Computed values

According to r2SCAN+SOC, holes in InSiTe3 in P-31m, No. 162 (remark: The undoped crystal's own electrons and holes change the coefficient by 10 μV/K or more up to 10¹⁸ per cm³ at 600 K and up to 10¹⁹ at 900 K, and the second set's often at heavier doping and lower temperature too. Those values, of which some even have their sign reversed, hang on the gap, and on giving electrons and holes the same relaxation time. r2SCAN usually makes a gap too narrow. HSE06 gives these bands a gap of 0.81 eV) has a Seebeck coefficient at 600 K (doping 1e+18 per cm³) of 496 μV/K, a Seebeck coefficient at 600 K (doping 1e+19 per cm³) of 392 μV/K, a Seebeck coefficient at 600 K (doping 1e+20 per cm³) of 230 μV/K and a Seebeck coefficient at 600 K (doping 1e+21 per cm³) of 113 μV/K.